Simulation summary

We ran MACE-MPA-0 (machine-learned potential) on FeCoPd (space group P3m1, #156) (under uniaxial strain of +2% in the [0001] direction) and found that its total energy per atom referenced to zero strain is 3.965 meV atom⁻¹ and its uniaxial tensile stress (negative in compression) is 4.772 GPa.

We ran PBEsol on Ta2Nb2AsP3 (space group Pmm2, #25) (remark: doubtful: the k-mesh, or the interpolation on it, may be too coarse) and found that its density of electronic states g(E) within roughly 0.2 eV on either side of the Fermi level is 0.117 states/eV per atom.

When calcite-type ZnCO3 is calculated with HSE06@PBE, the calculated direct gap Eg,dir is 6.898 eV.

When CuCr4AlTe8 (space group F-43m, #216) (under uniaxial strain of -1.2% in the [110] direction) is calculated with PBE, the largest atomic spin magnetic moment is 2.961 Bohr magnetons, the total energy per atom referenced to zero strain is 0.675 meV atom⁻¹ and the uniaxial tensile stress (negative in compression) is -0.674 GPa.

We ran r²SCAN on TiSn3S4Se4 (space group C2/m, #12) ((010) in-plane biaxial strain of +3%) and found that its volume per atom is 25.6 Å³ per atom.

We ran PBE on Hg5S3Se2 (space group R3m) and found that its volume per atom is 28.5 Å³ per atom.

When InSc3O6 (space group R3, #146) is calculated with SevenNet-0 (machine-learned potential), the GH is 66.78 GPa, the Young's modulus E in the Hill approximation is 176.4 GPa, the elastic modulus C11 is 271.5 GPa, the elastic modulus C12 is 141.2 GPa, the elastic modulus C13 is 110.6 GPa and the elastic modulus C33 is 221.5 GPa.

When a sheet of PtSSe is calculated with WC, the calculated VBM–CBM gap is 1.47 eV.

When LaHfNO2 (space group Pmma) is calculated with r²SCAN, the volume per atom is 14.0 Å³ per atom.

When VCl2 (space group C2/m, #12) ((001) in-plane biaxial strain of +2.25%) is calculated with PET-OMat-S+D3(BJ) (machine-learned potential) (remark: doubtful: it relaxed to a cell whose proportions differ from the given one's by over 8%), the total energy per atom referenced to zero strain is 5.637 meV atom⁻¹ and the ⟨σ∥⟩ (tension positive) is 1.944 GPa.

We ran revPBE on TaSiC2 (space group P3m1, #156) (remark: doubtful: it includes the strain energy of another functional's geometry) and found that its E_form is -0.07 eV per atom.

When RuNiAl2 (space group P4/mmm, #123) ((110) in-plane biaxial strain of +2%) is calculated with RPBE, the volume per atom is 13.5 Å³ per atom.